Calculated properties

Crystal	Case	Method	Remark	EB(C 1s) (adsorbate-free surface E_vac = 0, calibrated to one experimental line) [eV]
silanol-terminated SiO2 (α-cristobalite, (101) face) with 4.9 single ≡Si–OH sites per nm²	C atom (in C6H17N2OZr; bonded to 2 H, N and C; one of 2 alike) of the adsorbed product of the step O-Zr(NEtMe)3* + H2O → O-Zr(NEtMe)2(OH)* + HNEtMe (earlier: Zr(NEtMe)4 binds at O-H and loses NEtMe as HNEtMe), coverage 0.61 per nm²	HSE06 ΔSCF on r²SCAN+rVV10 geometries	its lab check passed, but had no case like this; the product may have lower forms	290.67